Computed values

| Crystal | Space group | Functional | Remark | Result |
|---|---|---|---|---|
| Ti2PtAu | P4/mmm | PBEsol | doubtful | Fermi velocity averaged over the Fermi surface 3.269 10⁵ m/s |
| CdSe (cadmium(II) selenide) | Fm-3m | PBE | - | Fermi velocity averaged over the Fermi surface 4.270 10⁵ m/s |
| AuBi2 | Fm-3m | PBEsol | - | Fermi velocity averaged over the Fermi surface 12.65 10⁵ m/s |
| L10 PdAu | - | PBE | - | Fermi velocity averaged over the Fermi surface 5.060 10⁵ m/s |
| hcp nickel | P6_3/mmc | r²SCAN | doubtful | Fermi velocity averaged over the Fermi surface 2.424 10⁵ m/s |
| TiCo2Be | Fm-3m | PBE | - | Fermi velocity averaged over the Fermi surface 3.184 10⁵ m/s |
| 3C-metallic silver | - | PBE | - | Fermi velocity averaged over the Fermi surface 13.91 10⁵ m/s |
| hcp elemental rhodium | - | LDA | doubtful | Fermi velocity averaged over the Fermi surface 3.898 10⁵ m/s |
| SnGe | P6_3/mmc | LDA | - | Fermi velocity averaged over the Fermi surface 9.188 10⁵ m/s |
| TaPbPCl | P3m1 | PBE+D3(BJ) | doubtful | Fermi velocity averaged over the Fermi surface 5.051 10⁵ m/s |
| TiCo2Mn | Fm-3m | revPBE | - | Fermi velocity averaged over the Fermi surface 3.137 10⁵ m/s; maximum local spin moment 3.031 μB |
| L10 NiCu | P4/mmm | PBE | - | Fermi velocity averaged over the Fermi surface 2.733 10⁵ m/s |
| MoCo | P4/mmm | r²SCAN | - | Fermi velocity averaged over the Fermi surface 6.101 10⁵ m/s |
| BaMg2Tl | Fm-3m | PBE+D3(BJ) | - | Fermi velocity averaged over the Fermi surface 8.323 10⁵ m/s |
| 1T-PtSSe | - | PBE+D3(BJ) | - | Fermi velocity averaged over the Fermi surface 4.036 10⁵ m/s |
| TaSi | P6_3/mmc | r²SCAN | doubtful | Fermi velocity averaged over the Fermi surface 4.154 10⁵ m/s |
| Ga2NAs | R3m | PBEsol | doubtful | Fermi velocity averaged over the Fermi surface 4.491 10⁵ m/s |
| Cu3Au-type Pt3Cd | - | r²SCAN | doubtful | Fermi velocity averaged over the Fermi surface 4.155 10⁵ m/s |
| MgRuN2 | R3m | BLYP | - | Fermi velocity averaged over the Fermi surface 1.804 10⁵ m/s |
| hcp palladium | P6_3/mmc | PBEsol | doubtful | Fermi velocity averaged over the Fermi surface 2.483 10⁵ m/s |
| AuCu3-type LaPb3 | - | WC | doubtful | Fermi velocity averaged over the Fermi surface 4.946 10⁵ m/s |
| InGaNSb | R3m | LDA | doubtful | Fermi velocity averaged over the Fermi surface 4.127 10⁵ m/s |
| TaTiSi2 | Cmmm | PW91 | doubtful | Fermi velocity averaged over the Fermi surface 4.440 10⁵ m/s |
| ZrN | P63/mmc | r²SCAN | doubtful | Fermi velocity averaged over the Fermi surface 4.638 10⁵ m/s |
| B19 MgCd | - | r²SCAN | doubtful | Fermi velocity averaged over the Fermi surface 9.288 10⁵ m/s |
| Ag3Pd | Pm-3m | AM05 | - | Fermi velocity averaged over the Fermi surface 8.797 10⁵ m/s |
| hcp Tc | P63/mmc | PBEsol | doubtful | Fermi velocity averaged over the Fermi surface 5.174 10⁵ m/s |
| ZrTiN2 | P-6m2 | PBEsol | doubtful | Fermi velocity averaged over the Fermi surface 4.303 10⁵ m/s |
| WC-type VN | P-6m2 | PBEsol | - | Fermi velocity averaged over the Fermi surface 2.524 10⁵ m/s |
| InGaSb2 | Cm | PBEsol | doubtful | Fermi velocity averaged over the Fermi surface 8.696 10⁵ m/s |
| TiSe | P63/mmc | r²SCAN | doubtful | Fermi velocity averaged over the Fermi surface 2.579 10⁵ m/s |
| PtCoOSe | R3m | PBEsol | - | Fermi velocity averaged over the Fermi surface 3.299 10⁵ m/s |